Ti3Ga4 (space group Immm, No. 71), -1% uniaxial strain parallel to [100] / DFT-PBEsol / DOS within ~0.2 eV of EF: 0.515 states/eV per atom / E(ε) − E(0): 0.851 meV atom⁻¹ / uniaxial stress (tension positive): -1.229 GPa
Hf2FeCo6 (space group C2/m, No. 12) / WC / DOS within ~0.2 eV of EF: 1.310 states/eV per atom / spin polarisation of the electronic states near the Fermi level: -50.68 % / maximum site-projected spin moment: 2.019 μB
LuPo (space group Fm-3m, No. 225) / PBEsol+SOC / DOS within ~0.2 eV of EF: 0.678 states/eV per atom
L12 Ni3Sn (space group Pm-3m), +2.4% uniaxial strain along [001] / DFT-PBEsol (remark: doubtful: the average over energy may be far from the value at the Fermi level itself, and can even change the other way) / DOS within ~0.2 eV of EF: 0.692 states/eV per atom
GeSbTe3 (space group R3m, No. 160), (0001) plane strained biaxially by +4.5%, remaining dimensions unchanged / vdW-DF2 / DOS within ~0.2 eV of EF: 0.748 states/eV per atom
Mn2Ir3Ge (space group P-3m1, No. 164), pressurized to 6 GPa / DFT (LDA) / DOS within ~0.2 eV of EF: 0.543 states/eV per atom / spin polarisation of the electronic states near the Fermi level: 18.08 % / maximum site-projected spin moment: 3.344 μB
WMo5N3 (space group P3m1), +3% biaxial strain in the (0001) plane / DFT (LDA) / DOS within ~0.2 eV of EF: 0.648 states/eV per atom
Y2Pt3Pd3 (space group Pmmm) / DFT (r2SCAN) / DOS within ~0.2 eV of EF: 0.629 states/eV per atom
Hf5Pt4Au (space group P4/mmm, No. 123), cell parameters taken from Ti5Pt4Au / DFT (r2SCAN) / DOS within ~0.2 eV of EF: 0.659 states/eV per atom
Al3S2 (space group R-3m, No. 166) / hybrid DFT (HSE06) / DOS within ~0.2 eV of EF: 0.289 states/eV per atom
Pb4HgS3Se2 (space group I4mm, No. 107) / DFT-PBEsol / DOS within ~0.2 eV of EF: 0.103 states/eV per atom
NbPtS4 (space group P2/m, No. 10) / MS-B86bl / DOS within ~0.2 eV of EF: 0.593 states/eV per atom